First-principles data

Task: estimate the G0W0@ωB97X-D3(BJ)//ωB97X-D3(BJ) result for gaseous SiCpCl3 (name: trichloro(cyclopentadienyl)silane) (remark: not checked against measurements).
Answer: electron binding energy of occupied level 16, numbered downward from the highest with degenerate levels taken together 22.8 eV, electron binding energy of occupied level 17, numbered downward from the highest with degenerate levels taken together 22.9 eV, electron binding energy of occupied level 18, numbered downward from the highest with degenerate levels taken together 25.3 eV, electron binding energy of occupied level 19, numbered downward from the highest with degenerate levels taken together 26.3 eV and electron binding energy of occupied level 20, numbered downward from the highest with degenerate levels taken together 27.1 eV

Q: What does G0W0@ωB97X-D3(BJ)//ωB97X-D3(BJ) give for gaseous GeCl2(NMe2)2 (name: dichlorobis(dimethylamino)germane) (remark: not checked against measurements)?
A: The electron binding energy of occupied level 16, numbered downward from the highest with degenerate levels taken together is 20.5 eV, the electron binding energy of occupied level 17, numbered downward from the highest with degenerate levels taken together is 21.1 eV, the electron binding energy of occupied level 18, numbered downward from the highest with degenerate levels taken together is 23.2 eV, the electron binding energy of occupied level 19, numbered downward from the highest with degenerate levels taken together is 24.6 eV, the electron binding energy of occupied level 20, numbered downward from the highest with degenerate levels taken together is 25.1 eV and the electron binding energy of occupied level 21, numbered downward from the highest with degenerate levels taken together is 28.1 eV.